Calculated properties

At the DFT-r2SCAN level, orthorhombic IrCu3 (No. 62) shows a mean atomic volume of 12.3 Å^3/atom.